Computed values

Compound	System	Theory	Remark	O Bader charge (ground state) [e]	q_Bader(O) with the core hole (hole charge included) [e]
hydroxylated (-111) face of monoclinic-phase HfO2 bearing 2.3 terminal and 2.3 bridging OH groups per square nanometer	surface O atom (bonded to 3 Hf, and to Ta of the adsorbate; 1.3 Å below the adsorbate-free surface's top heavy atom) beside the adsorbed product of the step O-Ta(NtBu)(NEt2)2* + H2O → O-Ta(NtBu)(NEt2)(OH)* + HNEt2 (earlier: Ta(NtBu)(NEt2)3 binds at O-H and loses NEt2 as HNEt2), at a coverage of 0.76/nm²	r2SCAN on r2SCAN+rVV10 geometries	the product may have lower forms	-1.33	-0.82